Task: estimate the r2SCAN+rVV10 result for Rb2Mo3Tc3Sb3Se3 (Pm) (no spin).
Answer: formation energy -0.49 eV/atom

Task: estimate the r2SCAN meta-GGA result for the (312) surface of Hf2Os4SnSi (P4/mmm).
Answer: surface energy 2.56 J/m2

Q: What does r2SCAN+rVV10 give for Al7In3Sb10 (C222, no. 21)?
A: The static permittivity that screens a point charge is 12.7.

Q: What does r2SCAN meta-GGA give for a (001)-oriented FeLiO2 surface (C2/m, no. 12)?
A: The surface energy is 0.90 J/m2.

Task: estimate the r2SCAN+rVV10 result for Cu2B2SeS3 (C2).
Answer: volume 14.6 Å³/atom

Q: What does r2SCAN meta-GGA give for a (210)-oriented PtPr surface (Pnma, no. 62)?
A: The surface energy is 0.98 J/m2.

Q: What does HSE06 (on a learned potential's structures, which DFT didn't relax again where its forces were small, with any size correction from that potential's own relaxations, and in HSE06's lattice) give for Ti2HfO6 (Pnma, no. 62) (ion: Cu, by: interstitial, directions: 1)?
A: The migration barrier for interstitial Cu along the easiest path, by HSE06 is 2.85 eV.

Q: What does r2SCAN meta-GGA give for NbSrO3F (Pna21, no. 33)?
A: The net magnetic moment is 0.00 μB/atom.